First-principles data

Compound, Space group, System, Theory, Remark, Defect formation enthalpy ΔHf [eV]
cubic Li2AgAl, F-43m, "neutral Ag-on-Li antisite defect (next to 4 Al and 4 Li), 32 atoms per supercell, pure elements as reference", MACE-MPA-0 (machine-learned potential), -, 0.03
orthorhombic Sn2S3Se, Imm2, "neutral Se monovacancy, 24 atoms per supercell, pure elements as reference", PBE, -, 1.13
NiAs-type SnCu, -, "neutral O interstitial, Cu-rich environment, 32 atoms per supercell", PBE, doubtful: it includes the strain energy of another functional's geometry, 0.34
monoclinic SiGe, Cm, "neutral Si monovacancy (site 5 of 5), Si-rich environment, 30 atoms per supercell", AM05, doubtful: it includes the strain energy of another functional's geometry, 2.53
orthorhombic HInO2, Pmn21, "neutral F interstitial, 32 atoms per supercell, pure elements as reference", PBEsol, -, 1.13
tetragonal Cu3Au5, I4/mmm, "neutral Au-on-Cu antisite defect (next to 8 Au and 4 Cu), Au-rich environment, 32 atoms per supercell", SevenNet-l3i5 (machine-learned potential), -, -0.16
InAl2P3, P3m1, "neutral P-on-In antisite, under -2.4% of biaxial strain in the (0001) plane ({111} on the underlying cubic axes), 24-atom cell, from the pure elements", r2SCAN+D3(BJ)-ATM, -, 1.83
hexagonal TaNb2N3, P-6m2, "neutral Ta monovacancy, 24 atoms per supercell, pure elements as reference", PET-MAD-S 1.6 (machine-learned potential), -, 3.20
orthorhombic In6P5As, C222, "neutral P monovacancy (site 3 of 3), 24 atoms per supercell, pure elements as reference", r2SCAN, -, 2.87
monoclinic aluminium monoselenide, C2/m, "neutral interstitial Se, Se-rich environment, 36 atoms per supercell", vdW-DF-C09, doubtful: it includes the strain energy of another functional's geometry, -0.38
osbornite (titanium(III) nitride), -, "neutral Ti monovacancy, Ti-rich environment, 32 atoms per supercell", PBE, -, 3.41
BiTe, P-3m1, "neutral Bi-on-Te antisite (site 3 of 3), 36-atom cell, Te-rich", PBE+D3(BJ), doubtful, 1.45
monoclinic Be4CuAl, Cm, "neutral Be-on-Al antisite defect, biaxially strained by -4.5% in the (110) plane, supercell of 36 atoms, pure-element chemical potentials", PBE, -, -0.22
K2TaNbO6, P4/mmm, "neutral H interstitial, 30-atom cell, from the pure elements", PBEsol, -, 3.08
GST-124, -, "neutral Sb monovacancy (site 2 of 2) in a sheet, 28 atoms per supercell, pure elements as reference", r2SCAN, doubtful: it includes the strain energy of another functional's geometry, 1.53
tetragonal Co2HfSi2, I4/mmm, "neutral Hf monovacancy, biaxially strained by -1.5% in the (001) plane (ordered-cell indices), supercell of 25 atoms, chemical potentials of the pure elements", PBE, -, 3.76
orthorhombic Ti4CN3, Cmmm, "neutral N monovacancy (site 2 of 2), 32 atoms per supercell, pure elements as reference", r2SCAN, -, 2.82
MoRe, R-3m, "neutral Re-on-Mo antisite, 32-atom cell, Mo-rich", PBE, -, -0.79
AlBNP, P-6m2, "neutral B-on-P antisite, under +1.5% of biaxial strain in the (0001) plane (on the ordered crystal's own axes), 48-atom cell, from the pure elements", MACE-MPA-0 (machine-learned potential), doubtful: it includes the strain energy of another functional's geometry, 1.68
rhombohedral SnSi4C5, R3m, "neutral C-on-Si antisite defect (site 2 of 4), 30 atoms per supercell, pure elements as reference", PBEsol, -, 4.17
tetragonal lead(II) titanate, -, "neutral O monovacancy (next to 2 Ti), 30 atoms per supercell, pure elements as reference", LDA, doubtful: it includes the strain energy of another functional's geometry, 5.25
monoclinic KLiMnO2, C2/m, "neutral O monovacancy (5-fold site), 30 atoms per supercell, pure elements as reference", RPBE, doubtful: it includes the strain energy of another functional's geometry, 5.13
trigonal In2GaTe3, P-3m1, "neutral Te-on-In antisite defect, 24 atoms per supercell, pure elements as reference", PET-MAD-S 1.6 (machine-learned potential), -, 1.18
tetragonal GaAlP2, P-4m2, "neutral Al-on-Ga antisite defect, 32 atoms per supercell, pure elements as reference", r2SCAN, doubtful: it includes the strain energy of another functional's geometry, -0.47